rev-vdW-DF2 predicts that (CH3)3CNH2 on the (0001) face of ruthenium precovered by 1,3-cyclohexadiene at 1.9 per nm² (1.59 nm² cell, chd: 1,3-cyclohexadiene) (remark: this method missed its lab check on clean surfaces) has a surface binding energy of the adsorbate, Eb (negative if bound) of -1.12 eV.

HISS gives aluminum-site arsenic in alpha-Al2O3 [R-3c, No. 167] (spin magnetic moments of 1 and 0 μB in charge states -3 and -4, respectively, metastable in charge state -4) (remark: one charge is never the lowest (negative U); an unsure charge correction; this method missed its lab check) an E(4−/3−) - E_VBM of 8.06 eV and an E_CBM - E(4−/3−) of 1.39 eV.